DFT results

crystal & symmetry & case & functional & electron affinity χ [eV] \\
\hline
AuTlBr$_4$ & C2/m & free-standing 2D crystal, 1-layer & SG4 & 5.3 \\